At the PBEsol level, RuIr3 [Pm-3m] shows a DOS within ~0.2 eV of EF of 0.933 states/eV per atom and an average Fermi velocity of 6.715 10⁵ m/s. According to HSE06, the (11-20) surface of VW2CN2 [P-6m2] (4.3 Å film) has a DOS within ~0.2 eV of EF of 0.523 states/eV per atom. At the r2SCAN level, the (001) surface plane of Sc2SiSe [Cmcm] (7.4 Å film) (remark: doubtful: the average over energy may be far from the value at the Fermi level itself, and can even change the other way) shows a DOS within ~0.2 eV of EF of 0.673 states/eV per atom. At the LDA level, the (100) surface plane of PdCo2Ge2 [P4/mbm] (10.2 Å film) shows a DOS within ~0.2 eV of EF of 0.803 states/eV per atom, a near-EF spin polarization of -20.27 % and a highest spin magnetic moment among all atomic sites of 1.222 μB. According to r2SCAN, the (100) surface of SrIrSi [P4/nmm] (10.2 Å film) (remark: doubtful) has a DOS within ~0.2 eV of EF of 0.614 states/eV per atom. According to r²SCAN+SOC, the (001) surface plane of ZrCuSi [Pnma] (10.8 Å film) has a DOS within ~0.2 eV of EF of 0.605 states/eV per atom. According to PBEsol, the (100) surface plane of Cu8Si [I4/mmm] (11.3 Å film) has a DOS within ~0.2 eV of EF of 0.347 states/eV per atom. At the LDA level, the (010) surface plane of MgTi5N6 [C2/m] (13.4 Å film) shows a DOS within ~0.2 eV of EF of 0.370 states/eV per atom.